Calculations on LiCuB2Se4 (I-4) with r2SCANh yield a volume per atom of 17.1 A^3/atom. Calculations on monoclinic Cs3NiO2(O2) (P21/m) with r2SCAN+U yield a volume per atom of 24.3 A^3/atom.